At the r2SCAN molecular dynamics level, one impact of a neutral 15 eV He atom on bare W(100) surface (incident along the normal, on a line that passes 0.77 Å from W at the top and 1.23 Å from W 1.5 Å below the top, slab at 0 K) (remark: not checked against measurements; one trajectory, not a mean) shows a kinetic energy of the reflected He of 14.15 eV, a share of its energy that the reflected He keeps of 94.3 %, an exit angle of the reflected He (from the normal) of 29 degrees and a scattering angle of the reflected He (from its incident direction) of 151 degrees.